At the PET-MAD-S 1.6 (machine-learned potential) level, EuGe2-type barium disilicide (shear strain of +5.4% between the [0001] and [1-100] directions) shows a lowest zone-center optical phonon frequency (negative if imaginary) of 110.9 cm⁻¹.
According to r2SCAN, zinc hexafluorostannate (Fm-3m) has a lowest zone-center optical phonon frequency (negative if imaginary) of -58.34 cm⁻¹, a ⟨ε_∞⟩ of 2.069, a directionally averaged long-wavelength refractive index of 1.438 and a refractive index difference n_e − n_o of 0.000.